{"formula": "(110)-oriented Pd₂TiZr surface", "sg": "P4/mmm", "case": "8.7 Å film", "xc": "PBEsol", "work function [eV]": 3.96}
{"formula": "Co₂NiTe₄", "sg": "I4₁/amd", "case": "Va(Co)⁰ center, 28-atom cell", "xc": "TM", "density of states within about 0.4 eV of the Fermi level [states/eV per atom]": 0.527}
{"formula": "Br₃CdIn", "sg": "Pnma", "case": "S(Br) center (2-fold site), 1 in 24", "xc": "PBEsol", "net spin moment of the cell [μB]": 1, "largest spin moment on one atom [μB]": 0.237}
{"formula": "I₂Zr", "case": "Va(Zr)⁰ center in a sheet, 36-atom cell", "xc": "HSE06", "remark": "doubtful: the run may have ended in a false, metastable or unconverged electronic or spin state", "ionization potential [eV]": 4.42}
{"formula": "(10-10)-oriented AlNi₅ surface", "sg": "P-62m", "case": "3.7 Å film", "xc": "HSE06", "net moment [μB per atom]": 0.68}
{"formula": "tetragonal KNbO₃", "case": "Ca(K) center, 1 in 8", "xc": "PBEsol", "lattice constant a [Å]": 3.984, "mean distance from the doped site to its 12 nearest neighbours [Å]": 2.756}
{"formula": "ferroelectric LiNbO3", "sg": "R3c", "case": "Pd substituting for Li, 1 in 14", "xc": "r²SCAN+rVV10", "substitution energy [eV]": 5.43}
{"formula": "As₂La₄SbTe", "sg": "P2/m", "case": "Br(Te) center, 1 in 4", "xc": "r²SCAN+D4+SOC", "remark": "doubtful: it includes the strain energy of another functional's geometry", "substitution energy [eV]": -0.05}
{"formula": "PdTa", "sg": "P4/nmm", "case": "W(Pd) center, 25% W", "xc": "r²SCAN+SOC", "density of states within about 0.4 eV of the Fermi level [states/eV per atom]": 0.689}
{"formula": "Cl₂Ni₃O₁₀Se₄", "sg": "C2/m", "case": "Va(Ni)⁰ center (site 2 of 2), 38-atom cell, from the pure elements", "xc": "HSE06", "remark": "not the ground state", "defect formation energy [eV]": 6.94}
{"formula": "CCo₂MgRu", "sg": "P4/mmm", "case": "Mg(Co)⁰ center, 30-atom cell", "xc": "PBEsol", "density of states within about 0.4 eV of the Fermi level [states/eV per atom]": 0.900, "spin polarisation near the Fermi level [%]": -32.35, "net spin moment of the cell [μB]": 7.798, "largest spin moment on one atom [μB]": 0.904}
{"formula": "NbW4Mo", "sg": "Cmm2", "xc": "HISS", "density of states within about 0.2 eV of the Fermi level [states/eV per atom]": 0.329}
{"formula": "(100)-oriented Cu₄Ni₄Pt surface", "sg": "I4/mmm", "case": "15.2 Å film", "xc": "PBEsol", "density of states within about 0.2 eV of the Fermi level [states/eV per atom]": 1.183, "spin polarisation near the Fermi level [%]": -30.96, "largest spin moment on one atom [μB]": 0.600}
{"formula": "KO₃Ta", "sg": "R-3", "case": "Va(K)⁰ center, 40-atom cell", "xc": "LDA", "remark": "doubtful: the moment doesn't fit the electron count, so bands are partly filled on this k-mesh", "net spin moment of the cell [μB]": 0.897, "largest spin moment on one atom [μB]": 0.049}
{"formula": "(11-20)-oriented Cu₃P₂Y surface", "sg": "P-3m1", "case": "7.9 Å film", "xc": "LDA", "remark": "doubtful", "work function [eV]": 4.09}
{"formula": "(11-20)-oriented GaHf₄InN₂ surface", "sg": "P-6m2", "case": "8.0 Å film", "xc": "HISS", "theoretical band gap [eV]": 0.00}